HSE predicts that Si on C's site near the interface of SiO2 on 4H-SiC(1-100) (0.7 Å into the 4H-SiC from interface 1, at a site bonded to 4 Si, Fermi level at the VBM of 4H-SiC, against Si and graphite) (remark: one site in one model; includes a wider rearrangement of the stack; not checked against measurements) has a formation energy, charge state +4 of 2.83 eV, a formation energy, charge state +3 of 2.45 eV, a formation energy, charge state +2 of 2.18 eV and a formation energy, charge state +1 of 2.83 eV.
HSE06 on r²SCAN geometries predicts that an O atom (bonded to 2 In and 2 Zn at 2.00 to 2.27 Å) in amorphous indium gallium zinc oxide with an atomic ratio of In:Ga:Zn = 3:1:1 (pristine, quenched model 5) (remark: such values missed their lab check; a learned potential made the glass) has a ¹⁷O quadrupole coupling constant (C_Q) of 2.91 MHz.
harmonic transition-state theory on rev-vdW-DF2 predicts that the reaction MoO2I2* → MoO2I* + I* on Mo(110) precovered with 10.7 H per nm² (1.12 nm² cell) (remark: this method missed its lab check on clean surfaces' barriers; may be too fast, as any rise to the separated fragments isn't counted) has a log10 of the unblocked reaction probability per gas-surface encounter at 300 °C (no blocking by the layer) of 0.0.
HSE06 (partly with r²SCAN force constants) + T-matrix and Boltzmann transport gives a gadolinium substitutional on indium in InAs (charge state 0, 1×10²⁰ defects per cm³) (remark: the same calculation in r2SCAN missed its lab check) a ⟨τph-def⁻¹⟩ at 0.5 THz (IFC perturbation only) of 0.25 ns⁻¹, a ⟨τph-def⁻¹⟩ at 1 THz (IFC perturbation only) of 9.5 ns⁻¹, a ⟨τph-def⁻¹⟩ at 1.5 THz (IFC perturbation only) of 73 ns⁻¹ and a ⟨τph-def⁻¹⟩ at 2 THz (IFC perturbation only) of 26 ns⁻¹.
PBE0-D3(BJ)/SMD//B3LYP-D4 gives the aqueous cleavage of the Zr-O bond of Zr(OH)3-OZr(OH)3 (a cluster model of ZrO2) by HO2⁻ (keeping its O-O bond) (3 further explicit waters, etchant at 1 mol/L, an alternative to the lowest path found, a path on which the metal first binds the new group) (remark: this method missed its lab check; the metal has fewer neighbors than in many solids, so may react far more easily than its film; the metal may hold too few waters; ωB97M-V's barriers on metals are below measured ones; forms with a further bridge, which can be much lower, were left out) a largest free energy barrier at 25 °C measured from the reactants or any preceding minimum of 32.8 kJ mol⁻¹.
r²SCAN predicts that a •N≡Ga3 dangling bond with an added F, near the interface of Al2O3 on GaN(0001) (N-face GaN(000-1)/Al2O3, interface no. 2, 1.3 Å on the GaN side) (remark: one site in one model; a lower structure may be missing; the passivant doesn't stay bonded at the defect; the defect moves or rebonds away from this site; its depth differs with its charge; the same calculation in HSE06 missed its lab check) has an E(-1/-2) − EV, with EV of GaN of 1.49 eV.
PBEsol ΔSCF on r²SCAN geometries gives Cu on Zn's site next to Ga on Zn's site in wurtzite ZnO (space group P63mc) (charge 0, atom: Ga with 4 O at 1.83 to 1.89 Å, part of the defect) (remark: such values missed their lab check, which had only other elements) a ΔEB(Ga 2p) relative to Ga_Zn (q = +1) of -0.56 eV.
GGA-PBEsol gives randomly distributed N interstitials in CoSi (space group P213, #198) (12.0 defects per 100 lattice sites, initialized ferromagnetically) (remark: not fully relaxed) a density of states at the Fermi level of 0.40 states/(eV atom).
HSE gives a scandium substitutional on hafnium in HfZrO4 (space group Pc, #7) (net magnetization 2 μB (q = +1), 1 μB (q = 0)) (remark: the same atoms are lower as another defect; such values missed their lab check) an effective mode energy in charge state +1, one-dimensional +1/0 configuration coordinate of 33 meV, an E_rel (q = 0, from the q = +1 geometry) of 1.26 eV, a HR factor, q = 0, starting at the q = +1 geometry of 30, an effective mode energy in charge state 0, one-dimensional +1/0 configuration coordinate of 37 meV and a PL FWHM (0 K, electron capture, initial charge +1) of 0.56 eV.
PBEsol on HSE06 geometries gives a sulfur substitutional on oxygen neighboring a carbon substitutional on silicon in α-quartz SiO2 (space group P3221, #154) (charge -1, spin 1/2, about C1 symmetry, nucleus: Si with 4 O at 1.60 to 1.62 Å, 2.71 Å from the atom with the most spin) (remark: a lower, rearranged state exists) a Voronoi spin population of the atom of 0.008 electrons.
r²SCAN+rVV10//rev-vdW-DF2 predicts that the unimolecular surface step Ir(hfac)* → Ir(CF3C(O)CC(CF3)O)* + H* on Ir(100) (hfac: hexafluoroacetylacetonate) (remark: the same calculation in rev-vdW-DF2 missed its lab check) has an energy barrier for the surface reaction from the adsorbed initial state of 0.86 eV.
rev-vdW-DF2 gives a single Ta atom adsorbed on clean RuAl(110) a closest Ru separation at the diffusion saddle point (lowest-barrier hop) of 2.25 Å, a hTS of the easiest hop (zero at the clean surface's outermost atom) of 1.74 Å, a q_Bader at the saddle point of the easiest hop of 0.24 e and a magnitude of the adatom's Hirshfeld spin moment at the transition state of the lowest-barrier hop of 0.00 μ_B.
r²SCAN+rVV10 gives the removal of one surface atom as Au(g) on clean Au(111) surface after uptake of 10.3 O atoms/nm² (0.87 nm^2 surface supercell) (remark: not checked against measurements; a rebuilt layer, which a real surface needn't reach; an upper bound) a removal energy at the easiest site found, with any ligands taken from the surface of 4.05 eV.
transition-state theory on HSE06-D3(BJ)//r²SCAN+rVV10 gives the reaction O-AlMe2* + N2O → O-AlMe(OMe)* + N2 (oxidant's insertion; following O-H* + AlMe3 → O-AlMe2* + CH4; the grafted Al is bonded to one O and one OH of the surface) on hydroxylated α-Al2O3(0001) surface (15.3 bridging OH nm⁻²) (periodic surface cell, 1.37 nm²) (remark: not checked against measurements) a log10(k/s⁻¹) from the adsorbed state at 300 °C of -4.2 and a log10(k/s⁻¹) from the adsorbed state at 400 °C of -1.8.
RPBE on rescaled PBEsol geometries gives an unsupported (111) film with a thickness of 2.2 nm, made of Ni (space group Fm-3m, #225) (number of atomic layers N = 11) (remark: not checked against measurements) a formation energy per atom relative to the parent bulk crystal at 0 K of 0.104 eV atom⁻¹ and an excess energy normalized by the nominal surface area at 0 K of 1.68 J/m².
GGA-PBEsol gives H diffusion along the coincidence interface of Ir(111) with N-terminated WC-type TaN(0001) (matched at 16:13 surface cells, rotated by 13.9°, TaN strained by 2.7% and 2.7%) (remark: the same calculation in r2SCAN missed its lab check; an idealized interface) a diffusion activation energy along [-101], including any defect formation of 1.00 eV, a diffusion activation energy along [1-21], including any defect formation of 1.00 eV, a change in diffusion activation energy from bulk to boundary (direction of lowest activation energy) of 0.57 eV and an effective boundary activation energy with segregation, Qgb + E_seg, minus the bulk activation energy (lowest-Q direction) of -0.65 eV.